DFT results

Calculations on the reaction [C4H10O3Si]H* + RuO4 → [C4H10O3Si]RuO3(OH)* at a full inhibitor layer of butyltrihydroxysilane (bound by Si(nBu)(OH)3 → SiC4H11O3* + H*; 2.8 per nm²), less one molecule per cell, on methylated a-SiO₂ representing SiOCH, with surface densities of 2.8 nm⁻² for Si-CH₃ and 1.4 nm⁻² for OH (1.45 nm² supercell, gas pressure 10 Pa) with transition-state theory on optB88-vdW//r2SCAN+rVV10 (remark: not checked against measurements; an unconfirmed saddle; one patch of a glass that a learned potential made; the product can fall back, so it assumes a further step that takes 1 s; the slab may have a lower form; with estimated vibrations) yield a log10 of the net rate per site in s⁻¹, ignoring competing reactions (150 °C) of -16.3, a log10 of the net rate per site in s⁻¹, ignoring competing reactions (250 °C) of -15.6 and a log10 of the net rate per site in s⁻¹, ignoring competing reactions (350 °C) of -15.2.